First-principles data

When Ta₅MoSi₂ (P4̄m2, tetragonal) is calculated with r2SCAN+SOC, the formation energy is -0.3 eV per atom.

When BaCd2O3 (Immm) is calculated with r2SCAN+rVV10, the formation energy is -1.7 eV per atom.